an isolated pair of neutral Ge and Sn atoms, lowest electronic state found, positive if the Sn end is positive by scalar-relativistic r²SCAN → dipole at 0.7 Å internuclear separation 0.51 D, dipole at 0.8 Å internuclear separation -1.06 D, dipole at 0.9 Å internuclear separation -0.52 D, dipole at 1 Å internuclear separation -0.08 D, dipole at 1.1 Å internuclear separation 0.13 D, dipole at 1.2 Å internuclear separation 0.26 D